Task: estimate the PBEsol result for a neutral P-on-Be antisite in Sr2BeP2 (Cmc21) (30-atom cell).
Answer: density of states within about 0.4 eV of the Fermi level 0.146 states/eV per atom

Q: What does PBEsol give for LaScPtNiZn<sub>4</sub> (Amm2, orthorhombic)?
A: The density of states within about 0.4 eV of the Fermi level is 0.521 states/eV per atom and the energy of mixing from La2PtNiZn4 and Sc2PtNiZn4 in the Amm2 structure is 43.27 meV/atom.

Q: What does r2SCAN give for Sr2MgAg3Bi4 (C222)?
A: The density of states within about 0.4 eV of the Fermi level is 0.138 states/eV per atom.

Task: estimate the r²SCAN+SOC result for a Mg-for-Sc substitution (MgSc) (next to 12 Al, 1 Hf and 3 Sc) in Sc<sub>3</sub>HfAl<sub>8</sub> (R3m, rhombohedral) (1-in-12 replacement).
Answer: density of states within about 0.4 eV of the Fermi level 0.462 states/eV per atom

Task: estimate the r2SCAN result for a Se-for-P substitution (SeP) in BaInP (Pnma, orthorhombic) (1-in-8 replacement).
Answer: density of states within about 0.4 eV of the Fermi level 0.256 states/eV per atom

Q: What does PBEsol give for TaW<sub>3</sub>GeSi<sub>7</sub> (P4mm, tetragonal)?
A: The density of states within about 0.4 eV of the Fermi level is 0.237 states/eV per atom, the shear modulus (Hill average) is 168.0 GPa, the Young's modulus (Hill average) is 400.7 GPa, the elastic constant C11 is 472.4 GPa, the elastic constant C12 is 54.26 GPa and the elastic constant C13 is 99.95 GPa.

Q: What does PBEsol give for a Rh-for-Co substitution (RhCo) (site 2 of 3) in Co<sub>3</sub>Pd<sub>5</sub>Ni<sub>2</sub> (P3m1, trigonal) (x_Rh = 11.1%)?
A: The density of states within about 0.4 eV of the Fermi level is 1.255 states/eV per atom, the spin polarisation near the Fermi level is -54.92 %, the net spin moment of the cell is 24.9 μB and the largest spin moment on one atom is 2.014 μB.

Q: What does HSEsol give for a neutral Au vacancy in AuCuSi (F-43m) (24-atom cell) (remark: doubtful: the cell's symmetry or starting geometry may have kept it from a lower structure)?
A: The density of states within about 0.4 eV of the Fermi level is 0.314 states/eV per atom.

Task: estimate the PBEsol result for a P-for-Se substitution (PSe) (4-fold site) in triiron tetraselenide (R-3, rhombohedral) (1-in-16 replacement) (remark: doubtful: the average over energy may be far from the value at the Fermi level itself, and can even change the other way).
Answer: density of states within about 0.4 eV of the Fermi level 0.715 states/eV per atom and spin polarisation near the Fermi level 11.17 %

Task: estimate the vdW-DF-C09 result for a Ta-for-Ni substitution (TaNi) in rhombohedral nickel carbide (x_Ta = 4.17%).
Answer: density of states within about 0.4 eV of the Fermi level 0.610 states/eV per atom

Q: What does r2SCAN give for a Li-for-Pt substitution (LiPt) (site 2 of 2) in Ni3Ti-type TiPt<sub>3</sub> (1-in-24 replacement)?
A: The density of states within about 0.4 eV of the Fermi level is 0.493 states/eV per atom.

Q: What does HSE06 give for a Co-for-Pd substitution (Co<sub>Pd</sub>) (next to 4 Pd and 8 V) in V<sub>2</sub>Pd<sub>3</sub> (I4/mmm, tetragonal) (1-in-15 replacement)?
A: The density of states within about 0.4 eV of the Fermi level is 0.623 states/eV per atom.

Task: estimate the HSEsol result for a Zn-for-Pd substitution (ZnPd) in Ca<sub>4</sub>PdAg (P4/mcc, tetragonal) (1-in-4 replacement).
Answer: density of states within about 0.4 eV of the Fermi level 0.577 states/eV per atom

Q: What does PBEsol give for NbCo<sub>2</sub> (Cmcm, orthorhombic)?
A: The density of states within about 0.4 eV of the Fermi level is 1.465 states/eV per atom, the spin polarisation near the Fermi level is -5.84 % and the largest spin moment on one atom is 0.525 μB.

Task: estimate the r2SCAN result for MnNiSn (F-43m, cubic).
Answer: density of states within about 0.4 eV of the Fermi level 0.570 states/eV per atom, spin polarisation near the Fermi level -9.96 % and largest spin moment on one atom 3.769 μB

Task: estimate the HSE06 result for a P-for-Sn substitution (PSn) (site 1 of 5) in ordered Sn<sub>0.3125</sub>Ge<sub>0.6875</sub> (Cm, monoclinic) (1-in-15 replacement).
Answer: density of states within about 0.4 eV of the Fermi level 0.101 states/eV per atom

Q: What does r²SCAN+rVV10 give for a Ni-for-Pt substitution (NiPt) (site 2 of 2) in Pt<sub>3</sub>AuZn<sub>4</sub> (P4/mmm, tetragonal) (1-in-12 replacement)?
A: The density of states within about 0.4 eV of the Fermi level is 0.242 states/eV per atom.

Q: What does LDA give for Pt substituting for Cu in Ba2CuO3 (Immm) (1 in 5)?
A: The density of states within about 0.4 eV of the Fermi level is 0.182 states/eV per atom.

Task: estimate the r²SCAN+rVV10 result for Ti<sub>3</sub>SiO (Cmcm, orthorhombic).
Answer: density of states within about 0.4 eV of the Fermi level 0.460 states/eV per atom

Task: estimate the SCAN result for NaBa<sub>3</sub>Ta<sub>2</sub>O<sub>9</sub> (P-3m1, trigonal).
Answer: density of states within about 0.4 eV of the Fermi level 0.645 states/eV per atom

Q: What does PBEsol give for a neutral Ni vacancy (VNi) (site 1 of 4) in TaNi<sub>9</sub>Sb<sub>2</sub> (P4/mmm, tetragonal) (supercell size: 48 atoms)?
A: The density of states within about 0.4 eV of the Fermi level is 0.672 states/eV per atom.

Q: What does PBEsol give for I substituting for S in HfZrCS (P63mc) (1 in 8) (remark: doubtful)?
A: The density of states within about 0.4 eV of the Fermi level is 0.251 states/eV per atom.

Q: What does HSE06 give for a neutral Cr vacancy (VCr) (site 2 of 2) in MnCr<sub>2</sub>GeSe<sub>6</sub> (R3, rhombohedral) (supercell size: 30 atoms)?
A: The density of states within about 0.4 eV of the Fermi level is 0.270 states/eV per atom, the spin polarisation near the Fermi level is 71.66 %, the net spin moment of the cell is 26.89 μB and the largest spin moment on one atom is 4.282 μB.

Q: What does HSE06 give for SrTi<sub>4</sub>O<sub>8</sub> (R-3m, rhombohedral)?
A: The density of states within about 0.4 eV of the Fermi level is 0.292 states/eV per atom.

Q: What does PBEsol give for a neutral Ir vacancy in NbIrCo4 (F-43m) (24-atom cell)?
A: The density of states within about 0.4 eV of the Fermi level is 1.365 states/eV per atom, the spin polarisation near the Fermi level is -45.22 %, the net spin moment of the cell is 20.36 μB and the largest spin moment on one atom is 1.340 μB.

Task: estimate the r2SCAN result for a Zn-for-Al substitution (ZnAl) in Ca<sub>2</sub>LaAlN (P2/m, monoclinic) (1-in-6 replacement).
Answer: density of states within about 0.4 eV of the Fermi level 0.716 states/eV per atom

Q: What does LDA give for La<sub>2</sub>Y<sub>2</sub>Zn<sub>3</sub>Ga (R3m, rhombohedral)?
A: The density of states within about 0.4 eV of the Fermi level is 0.912 states/eV per atom.

Q: What does PBEsol give for Au substituting for Ni in Mg2Ni3B (R-3m) (1 in 12)?
A: The density of states within about 0.4 eV of the Fermi level is 0.447 states/eV per atom.

Q: What does HSE06 give for Cu substituting for Si in Ir2Si (Pnma) (12.5% Cu)?
A: The density of states within about 0.4 eV of the Fermi level is 0.308 states/eV per atom.

Q: What does LDA (VWN) give for η-AuSn<sub>4</sub> (Ccce, orthorhombic)?
A: The density of states within about 0.4 eV of the Fermi level is 0.430 states/eV per atom.

Q: What does TASK give for Ta3Ir5 (Cmmm)?
A: The density of states within about 0.4 eV of the Fermi level is 0.589 states/eV per atom.

Q: What does HISS give for a Pb-for-Al substitution (PbAl) in Rh<sub>3</sub>Al (P4/mbm, tetragonal) (1-in-8 replacement)?
A: The density of states within about 0.4 eV of the Fermi level is 0.464 states/eV per atom.